At the r²SCAN level, CaPd4In2Ga (R-3m, rhombohedral) shows a D(E_F) of 0.33 per eV per atom.
At the r²SCAN+U level, FeRhO4 (P21/c, monoclinic) shows a D(E_F) of 0.28 per eV per atom.
At the r²SCAN level, ZrFe4B4 (P42/nmc, tetragonal) shows a D(E_F) of 0.31 per eV per atom.
According to r²SCAN, Y2Co15Al2 (R-3m, rhombohedral) has a D(E_F) of 0.67 per eV per atom.
According to r²SCAN, Pd2Pt8In (C2/m) has a D(E_F) of 1.22 per eV per atom.
At the r²SCAN level, AgIn5 (P4/mmm) shows a D(E_F) of 0.46 per eV per atom.
According to r²SCAN, Ag2TiV2Se6 (C2/m, monoclinic) has a D(E_F) of 0.19 per eV per atom.
At the r²SCAN level, Ca2MnCu3As4 (P-4m2, tetragonal) shows a D(E_F) of 0.13 per eV per atom.
At the r²SCAN level, Ti6PdSn2 (P-62m) shows a D(E_F) of 0.65 per eV per atom.
According to r²SCAN, ScTaRh2 (P4/mmm, tetragonal) has a D(E_F) of 0.83 per eV per atom.
At the r²SCAN level, Na2LiMnAs2 (Ibam, orthorhombic) shows a D(E_F) of 0.22 per eV per atom.
At the r²SCAN+rVV10 level, Y4Bi2AsTe (P2/m, monoclinic) shows a D(E_F) of 0.26 per eV per atom.